{"formula": "ZrO2:Ti (Pca2₁, Ti on 25% of cation sites)", "case": "at zero stress, one Zr24Ti8O64 SQS realization, spatially uniform switching, roles of polar and spacer layers exchanged", "xc": "r²SCAN", "remark": "not checked against measurements", "ferroelectric switching barrier [meV per formula unit]": 2.2, "energy of the polarization-reversed state with respect to the starting state, for a fixed dopant arrangement [meV per formula unit]": -15.5, "Ps = ΔP/2 along the c axis [μC cm⁻²]": 27.6}
{"formula": "SiO2 (silica)", "sg": "P3_121, No. 152", "case": "α-quartz form, balanced biaxial tensile strain parallel to (11-20), with Poisson relaxation along the normal", "xc": "RPBE", "mean in-plane Cauchy stress at a biaxial strain of 0.8% [GPa]": 0.80, "mean in-plane Cauchy stress at a biaxial strain of 2% [GPa]": 2.84, "mean in-plane Cauchy stress at a biaxial strain of 2.5% [GPa]": 3.87, "mean in-plane Cauchy stress at a biaxial strain of 3% [GPa]": 4.92, "mean in-plane Cauchy stress at a biaxial strain of 4% [GPa]": 7.01, "mean in-plane Cauchy stress at a biaxial strain of 6% [GPa]": 11.1}
{"formula": "HfSi2 (hafnium disilicide)", "sg": "Cmcm, No. 63", "case": "Hf_Si-V_Si pair", "xc": "RPBE", "remark": "not checked against measurements", "association energy for Si vacancy and Hf on Si's site (positive means attraction) [eV]": 0.02}
{"formula": "one added water molecule (whole or as two hydroxyls) in amorphous Ga-Zn oxide (Ga:Zn = 1:5)", "case": "at a site beside a void where it rests at charge 0 as two hydroxyls, with O bonded to Zn at 2.01 Å, Zn at 2.05 Å, Zn at 2.09 Å, and O bonded to Ga at 1.94 Å, Zn at 2.07 Å, Zn at 2.12 Å, Fermi level at the conduction band minimum, against water vapour", "xc": "HSE06 (relaxed in HSE06)", "remark": "a learned potential made the glass; not checked against measurements, and a related check on crystals missed; without dispersion; one site in one model; includes a lasting rearrangement of the glass", "ΔEf (charge 0) [eV]": -1.07}
{"formula": "beta-silicon nitride", "case": "As substituting for N, N site in a shell of 3 Si, mean radius 1.73 Å, charge states +2 and +1 with net moments of 0 μB and 1 μB respectively", "xc": "HISS", "remark": "one charge is never the lowest (negative U); such barriers missed their lab check, and real ones can be far lower", "non-radiative electron-capture barrier by Marcus theory, starting from charge state +2 [eV]": 1.10}
{"formula": "unsupported (110) slab of rutile SnO2 (space group P42/mnm) containing 4 cation layers", "case": "2×1 supercell, 2 HCl adsorbed on each surface per 43 Å² cell", "xc": "r2SCAN+rVV10", "remark": "not checked against measurements", "diagonal component of the surface stress tensor along the 6.40 Å cell edge (tension positive) [N/m]": -1.38, "in-plane surface stress normal to the 6.40 Å lattice vector (positive = tensile) [N/m]": 0.44, "shear surface stress abs(f12) (axis 1 along the 6.40 Å lattice vector) [N/m]": 0.00}
{"formula": "InGaZnO4 in the amorphous phase", "case": "In atom (bonded to 5 O at 2.04 to 2.29 Å), undefected host, quenched structure no. 1", "xc": "r2SCAN with semicore states", "remark": "such values missed their lab check, which had only other elements; a learned potential made the glass", "¹¹⁵In C_Q [MHz]": 304}
{"formula": "anatase cell of 8 TiO2 units with Mg occupying 1 of the Ti sites and 1 of the interstitial sites", "case": "lowest-energy configuration found, zero stress, space group P1, axes of the ideal anatase cell with a ≤ b", "xc": "GGA-PBEsol", "remark": "not checked against measurements; the cell is polar, so this may be a frozen ferroelectric's response; includes local shifts around the defects", "ionic polarization calculated from formal charges [μC cm⁻²]": 8.6}
{"formula": "amorphous Ga-Zn-O with Ga:Zn = 5:1", "case": "Ga atom (bonded to 4 O at 1.84 to 1.94 Å), undefected host, quenched structure no. 2", "xc": "r2SCAN with semicore states", "remark": "such values missed their lab check; a learned potential made the glass", "nuclear quadrupole coupling constant C_Q of ⁷¹Ga [MHz]": 20.5}
{"formula": "TiO2 (anatase, 16 f.u.) with 2 of the Ti sites occupied by Nd and 1 of the O sites vacant", "case": "lowest-energy config. found, stress = 0, SG P1, ideal anatase axes, a ≤ b, single domain, const. strain, T = 0 K", "xc": "LDA", "remark": "the same calculation in r2SCAN+rVV10 missed its lab check; a very soft mode makes the permittivity uncertain along one axis; functionals disagree over twofold along one direction; the cell is polar, so this may be a frozen ferroelectric's response", "lowest principal static k-value": 21.7, "intermediate principal value of the static permittivity tensor": 31.8, "ε_static (largest eigenvalue)": 126}
{"formula": "H2O on GaN(10-10) with each top-layer Ga capped by one F and each top-layer N by one H", "case": "molecular adsorption, coverage 1.01 nm⁻²", "xc": "ωB97M-V//r2SCAN+rVV10", "remark": "not checked against measurements", "adsorption energy E_ads (negative = exothermic) [eV]": -0.71}
{"formula": "alpha-NbPt3", "case": "r²SCAN geometry, a < c < b setting", "xc": "r2SCAN + SOC + Boltzmann transport with a constant mean free path", "remark": "not checked against measurements", "relative resistivity change in a transverse magnetic field (orbital effect, averaged over three axes, B times mean free path of 100 T nm) [%]": 1.5, "relative resistivity change in a transverse magnetic field (orbital effect, averaged over three axes, B times mean free path of 1000 T nm) [%]": 43, "orbital LMR at B × MFP = 100 T nm (mean of three axes) [%]": 0.40, "orbital LMR at B × MFP = 1000 T nm (mean of three axes) [%]": 9.4}